First-principles data

With DFT (r2SCAN), we obtain for PdIn on Ge(110) an interfacial energy γ of 0.72 J/m².
Calculations on tetragonal zinc silicon arsenide (100)/cubic aluminum phosphide (100), fit 2 with r2SCAN+rVV10 with dielectric-dependent hybrid r2SCAN band edges (remark: not checked against measurements) yield a valence band offset (ZnSiAs2 relative to AlP) of 1.06 eV and a conduction band offset (ZnSiAs2 relative to AlP) of 0.28 eV.
Calculations on the Rh3Nb/amorphous hafnium silicate interface with DFT (r2SCAN) (remark: a learned potential made the glass) yield a work function Φ of the detached electrode of 4.269 eV and a work of adhesion W_ad for rigid separation of 1.330 J/m².
With r2SCAN+rVV10, we obtain for tetragonal Ba4As2O(101) with a monoclinic LSO(11-1) overlayer an interface separation energy of 1.32 J/m², a shortest interfacial contact distance of 2.44 Å and an interfacial dipole of 0.79 eV.
With r2SCAN+rVV10, we obtain for Pnma LaYO3(110) on Pnna BiTaO4(010) an interface separation energy of 1.15 J/m², a shortest interfacial contact distance of 2.17 Å and an interfacial dipole of -0.83 eV.
With r2SCAN+rVV10, we obtain for the Ca-ended orthorhombic perovskite-type calcium zirconate (010)/rhodium(001) interface an interface spacing of 2.29 Å.
Calculations on TiFe2Ga deposited on aluminum antimonide (110) with r2SCAN with HSE06 band edges (remark: this method failed its lab check) yield a Schottky barrier height for electrons of 0.88 eV and a Schottky barrier height for holes of 0.69 eV.
Calculations on the crystalline Ir3Cu/amorphous hafnium oxide interface, with 2 interfacial O atoms per nm² with r2SCAN with HSE06 band edges (remark: a learned potential made the glass; doubtful) yield a Schottky barrier height for holes of 2.663 eV.
With r2SCAN+rVV10, we obtain for the Si-ended A15-type trimolybdenum silicide (110)/nickel(001) interface (remark: this method failed its lab check) a work of interfacial separation per unit area of 4.80 J/m², a work of adhesion (capped at twice the metal surface energy) of 4.80 J/m² and a contact angle of 50 deg.
Calculations on Ga in place of Si at the interface of ScSi(010) on Si(001) (0.42×10¹⁴ per cm²) with DFT (r2SCAN) (remark: the reference site may not be converged; an idealized interface; this method failed its lab check) yield a segregation energy from bulk Si of -0.70 eV and an E(solute at interface) − E(solute in bulk ScSi) of -0.75 eV.
With r2SCAN with hybrid band edges, we obtain for 4H-SiC covered by amorphous Y0.9Ba0.1O0.88N0.38 (remark: a learned potential made the glass) a valence-band offset ΔE_v (barrier for holes from 4H-SiC into Y0.9Ba0.1O0.88N0.38) of 0.25 eV.
With r2SCAN+rVV10, we obtain for cubic aluminum arsenide (110) with a tetragonal molybdenum dioxide (101) overlayer (remark: this method failed a lab check: work of separation) an interface separation energy of 1.12 J/m².
With DFT (r2SCAN), we obtain for the crystalline NbZrN2/amorphous hafnium oxide interface, with 4.5 interfacial O atoms per nm² (remark: a learned potential made the glass; this method failed its lab check) a metal gate effective work function of 4.584 eV.
Calculations on calcium disilicide deposited on zinc oxide (000-1) with DFT (r2SCAN) yield an interfacial energy γ of -2.82 J/m².
Calculations on cubic BaMoO3(110) with an α-Pt2Si(112) overlayer with r2SCAN+rVV10 yield an interface separation energy of 1.42 J/m², a shortest interfacial contact distance of 2.10 Å and a work function difference (Pt2Si minus BaMoO3) of 1.86 eV.
With r2SCAN+rVV10 with HSE06 band edges, we obtain for rhombohedral AgScO2(01-12) covered by orthorhombic copper germanium telluride (010) (remark: this method failed a lab check: a barrier's change between two metals on one substrate) a Schottky barrier height for electrons of 1.64 eV and a Schottky barrier height for holes of 1.88 eV.
With r2SCAN+rVV10 with HSE06 band edges, we obtain for P-4m2 AlGaAs2(112) [zincblende (110)] on I-42d CuGaSe2(110), fit 2 (remark: not checked against measurements) a valence band offset (AlGaAs2 relative to CuGaSe2) of 0.13 eV and a conduction band offset (AlGaAs2 relative to CuGaSe2) of 0.52 eV.
With r2SCAN with HSE06 band edges, we obtain for lanthanum disilicide deposited on In2AsP(110) (remark: this method failed a lab check: a barrier's change between two contacts on one III–V crystal; this method failed a lab check: a barrier's change between two nitrides or other such compounds on Si or Ge) a Schottky barrier height for electrons of -0.30 eV and a Schottky barrier height for holes of 1.05 eV.
With r2SCAN+rVV10 with HSE06 band edges, we obtain for trigonal calcium metaantimonate (10-11)/orthorhombic thallium iodide (010) a valence band offset (CaSb2O6 relative to TlI) of -2.92 eV.
With r2SCAN with HSE06's opening, we obtain for amorphous SiO2/predominantly crystalline HfO2 with an oxide layer of 50% beryllium and 50% tin (remark: a learned potential made the glass) a theoretical slab E_g of 3.864 eV.
Calculations on crystalline PtW on amorphous HfSiO4 with DFT (r2SCAN) (remark: a learned potential made the glass; this method failed its lab check) yield a metal gate effective work function of 4.946 eV.
With r2SCAN with HSE06 band edges, we obtain for ScH2 on GaN(000-1) (remark: this method failed its lab check) a Schottky barrier height for electrons of -0.98 eV and a Schottky barrier height for holes of 4.13 eV.
Calculations on cubic Mg3NF3(100) with a cubic silicon(100) overlayer with r2SCAN+rVV10 yield an interface separation energy of 1.07 J/m², a shortest interfacial contact distance of 1.84 Å and an interfacial dipole of 2.15 eV.
Calculations on Mo(110) on MgGa2O4(001) (spinel structure) with r2SCAN+rVV10 yield an interface spacing of 1.83 Å.